DFT results

r2SCAN+rVV10 gives R-3m GeSb2Te4(0001) on F-43m SiC(110) a W_sep of 0.76 J m⁻², a minimum distance across the interface d_min of 2.20 Å and a dipole potential step across the interface of -0.61 eV.